First-principles data

Within CCSD(T)//ωB97X-D3(BJ), the gas-phase dissociative electron attachment e⁻ + CuCl(OH2) → Cu(OH2) + Cl⁻ (remark: not checked against measurements) is found to have a 0 K thermochemical threshold energy of 1.31 eV.